Q: What does rev-vdW-DF2 give for the reaction Ru(PhEt)(chd)* → Ru(PhEt)* + chd* on Ru(0001) precovered with 10.1 H per nm² (1.59 nm² cell, PhEt: ethylbenzene, chd: 1,3-cyclohexadiene) (remark: this method missed its lab check on clean surfaces' barriers; the search may have missed a lower arrangement of the layer; only an estimate, as no saddle converged)?
A: The activation barrier from the adsorbed reactant is 3.70 eV and the energy of the transition state relative to the gas-phase reactant is 2.12 eV.

Task: estimate the RPBE//rev-vdW-DF2 result for the Cl-transfer step from adsorbed SiCl$_{2}$ to the Mo(111) surface, SiCl$_{2}$* → SiCl* + Cl* (remark: further bonds break past the saddle).
Answer: activation barrier from the adsorbed reactant 0.09 eV and energy of the transition state relative to the gas-phase reactant -2.53 eV